First-principles data

With r2SCAN, we obtain for Pt9CuSn2 (P4/mmm) a Sn 5p electron count per atom (filled states) of 2.5 and a normalized first moment of the occupied Sn 5p projected density of states about EF of -5.23 eV.